{"compound": "(130) B3 Co1 Mo1 W2 surface", "space_group": "Cmcm", "system": "outermost layer 2 B, subsurface W₂B", "method": "r2SCAN meta-GGA", "work function φ [eV]": 4.85}
{"compound": "alpha-Bi₂O₂(SeO₃)", "system": "S incorporated on the O sublattice (S(O)), 8d (0.42, 0.15, 0.17), at the defect's most favourable chemical potentials", "method": "r²SCAN+rVV10 with HSE06 band edges", "energy of defect formation with the Fermi level at the gap centre [eV]": 3.16}
{"compound": "(331) fluorite-type cobaltous fluoride surface", "system": "outermost layer F, subsurface Co", "method": "r²SCAN+U", "γ_surf [J/m²]": 0.66}
{"compound": "(0001) shandite-type Ni₃Sn₂S₂ surface", "system": "outermost layer Sn, subsurface S and, on the other side, outermost layer S, subsurface Ni₃Sn", "method": "r2SCAN meta-GGA", "average surface energy [J/m²]": 0.50, "directionally averaged mean tensile surface stress f [N/m]": 1.2}
{"compound": "strontium dialuminate (SrAl₄O₇)", "space_group": "C2/c", "system": "Mg incorporated on the Al sublattice (Mg(Al)), frac. coords [0.12, 0.44, 0.77], Wyckoff symbol 8f", "method": "r²SCAN with HSE06 band edges", "ε(-/0) − Ev [eV]": 1.27, "Ec − ε(-/0) [eV]": 4.28}
{"compound": "(101) Ag1 Cu1 Ge1 Hg1 Te4 surface", "space_group": "I-4", "system": "outermost layer half a layer of Hg, subsurface Te", "method": "r²SCAN+rVV10", "average surface energy [J/m²]": 0.42, "directionally averaged mean tensile surface stress f [N/m]": 0.0}
{"compound": "(001) As2 Ba1 Ge1 O8 surface", "space_group": "C2/m", "system": "outermost layer half a layer of Ba, subsurface O", "method": "r2SCAN meta-GGA", "γ_surf [J/m²]": 0.79}
{"compound": "Ge1 S7 Sb4", "space_group": "P2₁/m", "system": "interstitial S (Sᵢ), defect formation energy minimized over growth conditions", "method": "r²SCAN+rVV10 with HSE06 band edges", "remark": "further charges may be stable", "energy of defect formation with the Fermi level at the gap centre [eV]": 1.52}
{"compound": "(011) Ga6 Hf3 Mn2 surface", "space_group": "Pmmn", "system": "outermost layer 2 Mn, subsurface Ga and HfGa and, on the other side, outermost layer Ga, subsurface Ga and Hf", "method": "r2SCAN meta-GGA", "average surface energy [J/m²]": 1.53, "directionally averaged mean tensile surface stress f [N/m]": 1.8}
{"compound": "Ag6Mo10O33", "space_group": "P-1", "system": "Nd on Ag's site, site 2i at 0.16 0.48 0.21", "method": "r²SCAN with HSE06 band edges", "remark": "further charges may be stable; 4f levels left out", "ε(+/2+) − Ev [eV]": 2.12, "Ec − ε(+/2+) [eV]": 0.99}
{"compound": "(100) zinc blende boron monophosphide surface", "space_group": "F-43m", "system": "outermost layer half a layer of P, subsurface B", "method": "r2SCAN meta-GGA", "mean of the two principal surface stresses (tension positive) [N/m]": 1.1}
{"compound": "BeSnAsP", "space_group": "I212121", "system": "Sn vacancy", "method": "HSE06 hybrid DFT", "ε(0/+) − Ev [eV]": 0.16, "Ec − ε(0/+) [eV]": 1.22}
{"compound": "Ba1 S3 Te1", "space_group": "Pnma", "system": "Te vacancy defect (Vac(Te))", "method": "r²SCAN+rVV10 with HSE06 band edges", "no. of unpaired e⁻ (charge +2)": 0.00, "no. of unpaired e⁻ (charge +1)": 1, "no. of unpaired e⁻ (charge 0)": 0.00, "no. of unpaired e⁻ (charge -2)": 0.00, "no. of unpaired e⁻ (charge -4)": 0.00}
{"compound": "YMg11Pd", "space_group": "C2/m", "system": "(021) surface, ending in half a plane of Mg over YMg4", "method": "r2SCAN meta-GGA", "work function φ [eV]": 3.74}
{"compound": "InAlAs2", "space_group": "R3m", "system": "interstitial Al", "method": "r²SCAN+rVV10 with HSE06 band edges", "remark": "further charges may be stable", "300 K emission peak width (FWHM) for capture of a VBM hole by the +2 charge state [eV]": 0.22}
{"compound": "disilicon dinitride oxide (Si₂N₂O)", "space_group": "Cmc2₁", "system": "complex of a H interstitial defect and a Si vacancy defect (Hᵢ–Vac(Si))", "method": "PBE0", "remark": "the host may rearrange around v_Si–H_i(+1); the host may rearrange around v_Si–H_i(-1)", "ε(-/+) − Ev [eV]": 2.37}
{"compound": "(101) Ba1 Co1 O6 Se2 surface", "space_group": "Pnma", "system": "outermost layer Ba, subsurface 2 O", "method": "r²SCAN+U", "offset of occupied surface levels above the VB edge [eV]": 0.23, "unoccupied surface-state position below the conduction band edge [eV]": 0.17, "mean of the two principal surface stresses (tension positive) [N/m]": 0.1}
{"compound": "Ba2 C6 Ca1 N6 O6", "space_group": "R-3", "system": "N antisite on the O site (N(O))", "method": "r²SCAN with HSE06 band edges", "zero-phonon energy for electron capture at a centre of charge 0 [eV]": 3.13, "relaxation energy E_rel (electron capture, initial charge 0) [eV]": 1.04, "average phonon energy for electron capture in charge state 0 [meV]": 103, "classical barrier for nonradiative electron capture in the 0 charge state [eV]": 1.05, "emission maximum assuming radiative electron capture by a center of charge 0 [eV]": 2.09, "full width at half maximum of the emission band at room temperature for electron capture at charge 0 [eV]": 0.78}
{"compound": "Hf1 Os1 P1", "space_group": "P-62m", "method": "r2SCAN meta-GGA", "average volume per atom [A^3/atom]": 15.0}
{"compound": "Br1 F6 Hg1 P1", "space_group": "P1", "method": "r²SCAN+rVV10", "average volume per atom [A^3/atom]": 15.3}
{"compound": "(001) B4 Pt1 Rh4 Sr2 surface", "space_group": "Fmmm", "system": "outermost layer 2 B, subsurface Sr", "method": "r2SCAN meta-GGA", "work function φ [eV]": 2.07}
{"compound": "CuAl₀.₂₅Fe₀.₇₅S₂", "space_group": "I-42d", "system": "random alloy", "method": "r2SCAN meta-GGA", "average sphere-integrated spin moment magnitude per Fe atom [μB]": 3.39}
{"compound": "(0001) Fe6 Ge4 Sc1 surface", "space_group": "R-3m", "system": "outermost layer Ge, subsurface 3 Fe", "method": "r2SCAN meta-GGA", "work function φ [eV]": 4.94}
{"compound": "monoclinic hafnium(IV) oxide", "system": "complex of a Li interstitial defect and In incorporated on the Hf sublattice (Liᵢ–In(Hf))", "method": "HSE06 hybrid DFT", "remark": "some electrons of In_Hf–Li_i(-2) may be the host's own", "ε(2-/0) − Ev [eV]": 5.54, "Ec − ε(2-/0) [eV]": 0.15}